Calculated properties

formula & space group & system & method & remark & surface energy σ [J/m²] \\
\hline
Mg2CdSb2 & Ibca & (100) surface & DFT (r2SCAN) & - & 0.49 \\
(211) orthorhombic WV$_{2}$BaO$_{6}$ surface & Amm2 & - & DFT (r2SCAN) & may be polar & 1.39 \\
(001) monoclinic Hf$_{6}$Y$_{5}$La$_{2}$N$_{15}$ surface & Cm & - & DFT (r2SCAN) & - & 1.44 \\
(110) cubic Pd$_{3}$CaSe$_{4}$ surface & Pm$\bar{3}$n & - & DFT (r2SCAN) & - & 0.58 \\
wulfenite (MoPbO$_{4}$) & I4$_{1}$/a & (101) facet & r²SCAN+U & - & 0.32 \\
(100) monoclinic CuCs$_{2}$SbO$_{4}$ surface & P2$_{1}$/m & - & DFT (r2SCAN) & - & 0.26 \\
PbSnNb2S4 & P3m1 & (0001) surface & r²SCAN+rVV10 & - & 0.23 \\
(011) orthorhombic CrSc$_{22}$GdTe$_{12}$Se$_{24}$ surface & Pmm2 & - & r²SCAN+rVV10 & may be polar & 0.65 \\
(301) orthorhombic GaCo$_{3}$Ta$_{3}$SiAs surface & C222 & no spin & DFT (r2SCAN) & - & 2.78 \\
(122) orthorhombic ordered BeTe$_{0.25}$Se$_{0.75}$ surface & Pmm2 & - & r²SCAN+rVV10 & - & 0.64 \\
(10$\bar{1}$1) trigonal W$_{2}$In$_{6}$TeO$_{18}$ surface & P321 & - & DFT (r2SCAN) & may be polar & 1.42 \\
(012) monoclinic TaMgLaSrO$_{6}$ surface & P2$_{1}$ & - & DFT (r2SCAN) & - & 1.47 \\
(021) orthorhombic SrBaLi$_{2}$Sb$_{2}$ surface & Pmc2$_{1}$ & - & DFT (r2SCAN) & - & 0.62 \\
(11$\bar{2}$0) hexagonal Al$_{3}$RuLu$_{2}$ surface & P6$_{3}$/mmc & - & DFT (r2SCAN) & - & 1.64 \\
MgTiO2 & P-6m2 & (0001) surface & DFT (r2SCAN) & - & 1.64 \\
(100) orthorhombic Ti$_{2}$LaNaO$_{6}$ surface & Pmc2$_{1}$ & - & DFT (r2SCAN) & - & 1.00 \\